Computed values

1. Mo(110)-(2×1) with 0.5 ML of O in threefold hollow sites, surface Mo atom (bonded to H, O and 10 Mo, and to C of the adsorbate; 1.0 Å below the adsorbate-free surface's top heavy atom) beside intact adsorbed GaMe3, coverage 0.89 × 10¹⁴ cm⁻²: r2SCAN+rVV10 (remark: at best metastable, as a reacted form is lower) bond length Mo-H 2.07 Å, bond length Mo-O 2.12 Å, shortest bond length Mo-Mo 2.62 Å, longest bond length Mo-Mo 3.28 Å, bond length Mo-C (to the adsorbate) 2.43 Å